DFT results

With GFN1-xTB (tight binding), we obtain for SiGe (Cmc21) a max. Γ phonon freq. (computed cell) of 332.9 1/cm and a ΔE_mix vs. P63/mmc Ge and P63/mmc Si of -50.12 meV/atom.
With GGA-PBEsol, we obtain for Cu2FI (P3m1) a max. Γ phonon freq. (computed cell) of 379.9 1/cm.
Calculations on Cd4Te3Se (P-43m) with BLYP yield a max. Γ phonon freq. (computed cell) of 155.6 1/cm and a mixing energy relative to CdTe and CdSe in the F-43m structure of 10.88 meV/atom.
Calculations on TiZrHf2Sr4O12 (P4/m) with GGA-PBEsol yield a max. Γ phonon freq. (computed cell) of 836.8 1/cm.
With PET-MAD-S 1.6 (machine-learned potential), we obtain for SrH2 (Fm-3m) a max. Γ phonon freq. (computed cell) of 1085 1/cm.
With GGA-PBE, we obtain for CsRbZrF6 (P3m1) a max. Γ phonon freq. (computed cell) of 549.7 1/cm.
With GGA-PBE, we obtain for Sr2SeS (P4/mmm) a max. Γ phonon freq. (computed cell) of 177.7 1/cm and a mixing energy relative to SrS and SrSe in the Fm-3m structure of 14.31 meV/atom.
With rigid-ion Morse (force field), we obtain for SnGeSi2O8 (Imm2) a max. Γ phonon freq. (computed cell) of 1025 1/cm.
Calculations on BiGaO3 (R3c) with MACE-MPA-0 (machine-learned potential) yield a max. Γ phonon freq. (computed cell) of 613.9 1/cm.
Calculations on Sn4SSe2Te (Pmmm) with GGA-PBEsol yield a max. Γ phonon freq. (computed cell) of 165.9 1/cm.
Calculations on Pb2Si2Ge3C (Fmm2) with PET-OMat-S (machine-learned potential) yield a max. Γ phonon freq. (computed cell) of 767.3 1/cm.
With GGA-PBE, we obtain for cubic calcium zirconium oxide a max. Γ phonon freq. (computed cell) of 858.7 1/cm.
Calculations on α-quartz SiO2 (P3221) with GGA-PBEsol yield a max. Γ phonon freq. (computed cell) of 1140 1/cm.
Calculations on Ti3ZrO8 (I-42m) with GGA-PBEsol yield a max. Γ phonon freq. (computed cell) of 781.5 1/cm.
Calculations on AlKTe2 (I4/mcm) with r²SCAN yield a max. Γ phonon freq. (computed cell) of 344.3 1/cm.
Calculations on Bi2Na2S3O (Imm2) with MACE-MPA-0 (machine-learned potential) yield a max. Γ phonon freq. (computed cell) of 400.4 1/cm.
Calculations on GaInAsSb (Pmm2) with revPBE+D3(BJ) yield a max. Γ phonon freq. (computed cell) of 243.4 1/cm and a mixing energy relative to In2AsSb and Ga2AsSb in the P-4m2 structure of 16.64 meV/atom.
Calculations on Nb2LiNaO6 (R3m) with MACE-MPA-0 (machine-learned potential) yield a max. Γ phonon freq. (computed cell) of 895.1 1/cm.
With SevenNet-0 (machine-learned potential), we obtain for LiNaO8Cl2 (Amm2) a max. Γ phonon freq. (computed cell) of 1068 1/cm.
With PET-OMat-S (machine-learned potential), we obtain for SnSiC2 (P-4m2) a max. Γ phonon freq. (computed cell) of 705.7 1/cm and a mixing energy relative to SiC and SnC in the F-43m structure of 110.9 meV/atom.
Calculations on TiGeSi2N4O2 (P1) with GGA-PBE yield a max. Γ phonon freq. (computed cell) of 997.3 1/cm and a mixing energy relative to GeSiN2O and TiSiN2O in the Cm structure of 18.96 meV/atom.
With GGA-PBE, we obtain for GaAlSb2 (P-4m2) a max. Γ phonon freq. (computed cell) of 315.7 1/cm and a mixing energy relative to GaSb and AlSb in the F-43m structure of 3.593 meV/atom.
Calculations on HfGeSnSiO8 (I-4m2) with MACE-MPA-0+D3(BJ) (machine-learned potential) yield a max. Γ phonon freq. (computed cell) of 968.9 1/cm.
Calculations on Ti2NiMnO6 (R3) with GGA-PBE (remark: not the ground state) yield a max. Γ phonon freq. (computed cell) of 713.6 1/cm, a largest atomic spin magnetic moment of 3.922 Bohr magnetons and a mixing energy relative to MnTiO3 and NiTiO3 in the R3c structure of 9.922 meV/atom.